* gas-phase dissociation Si(NHMe)⁻ → Si + NHMe⁻: ωB97M-V//ωB97X-D3(BJ) (remark: not checked against measurements; a ground state's spin is unsure; the ion is at best metastable) reaction energy for dissociation at 0 K 3.76 eV
* the gas-phase dissociation Al(OAc)3⁻ (rearranged) → Al(OAc)2⁻ (rearranged) + OAc: ωB97M-V//ωB97X-D3(BJ) (remark: not checked against measurements; the ion is at best metastable) reaction energy for dissociation at 0 K 4.29 eV
* the gas-phase dissociation ZnCl(NEtMe)⁻ → Zn(NEtMe) + Cl⁻: ωB97M-V//ωB97X-D3(BJ) (remark: not checked against measurements) reaction energy for dissociation at 0 K 1.57 eV
* the gas-phase dissociation TiF(NH2)⁻ → Ti(NH2)⁻ + F: ωB97M-V//ωB97X-D3(BJ) (remark: not checked against measurements) reaction energy for dissociation at 0 K 6.45 eV
* gas-phase dissociation IrCp(C2H4)2⁻ → Ir(C2H4)2 + Cp⁻: ωB97M-V//ωB97X-D3(BJ) (remark: not checked against measurements; the ion is at best metastable) reaction energy for dissociation at 0 K 1.36 eV
* gas-phase reaction MoF₃Cl₃⁻ → MoF₃Cl₂⁻ + Cl: ωB97M-V//ωB97X-D3(BJ) (remark: not checked against measurements; unsure, as CCSD(T) disagrees) reaction energy for dissociation at 0 K 2.56 eV
* the gas-phase dissociation CFBrI⁻ → CBrI⁻ + F: ωB97M-V//ωB97X-D3(BJ) (remark: not checked against measurements) reaction energy for dissociation at 0 K 4.67 eV
* H⁻ + CrH dissociation channel of isolated CrH₂⁻: ωB97M-V//ωB97X-D3(BJ) (remark: not checked against measurements) reaction energy for dissociation at 0 K 2.67 eV
* the gas-phase dissociation ZnEt2(NH3)⁺ → ZnEt(NH3)⁺ + C2H5: ωB97M-V//ωB97X-D3(BJ) (remark: not checked against measurements) reaction energy for dissociation at 0 K 0.60 eV
* AlH(NCO)⁻(g) → AlH⁻(g) + NCO(g): ωB97M-V//ωB97X-D3(BJ) (remark: not checked against measurements) reaction energy for dissociation at 0 K 5.28 eV
* gas-phase dissociation AlMe2(OtBu)⁻ → AlMe2⁻ + OtBu: ωB97M-V//ωB97X-D3(BJ) (remark: not checked against measurements; the ion is at best metastable) reaction energy for dissociation at 0 K 4.00 eV
* gas-phase dissociation Mo(CO)4(SMe2)⁺ → Mo(CO)3(SMe2) + CO⁺: ωB97M-V//ωB97X-D3(BJ) (remark: not checked against measurements; far from the other functionals) reaction energy for dissociation at 0 K 8.76 eV